Compound	Space group	Functional	Result
Ag2Al2SeS3	C2	GW (G₀W₀@r²SCAN)	theoretical Eg^dir 3.21 eV; quasiparticle weight at the valence band maximum 0.78; Z factor at the conduction band edge 0.81; theoretical E_gap with SO coupling 3.20 eV; theoretical direct band gap with SOC 3.20 eV
Rh2CuSn	P4/mmm	r2SCAN meta-GGA	unscreened Drude plasma energy 3.71 eV; minimum principal-axis bare plasma energy ħω_p,min 3.54 eV; lowest plasmon excitation energy 18.11 eV; fraction of incident sunlight absorbed by an opaque specimen 45 %; visible light transmission (VLT) through a 10 nm film 24 %; hyperbolic window width 0.00 eV